Compound  Case  Functional  Remark  Reacting C-H distance at the transition state [Å]  Reacting H-Ru distance at the transition state [Å]  Reacting C-Ru distance at the transition state [Å]
bare Ru(0001) surface  reaction HfCp(NMe2)3 → C11H22HfN3* + H* (by C-H scission; HfCp(NMe2)3 = (cyclopentadienyl)tris(dimethylamido)hafnium) at a full inhibitor layer of isopropanol (bound by iPrOH → C3H7O* + ½ H2; 3.8 per nm²), slab cell with a surface area of 1.57 nm²  r2SCAN+rVV10  the inhibitors move aside, over an unknown barrier  1.54  1.65  2.05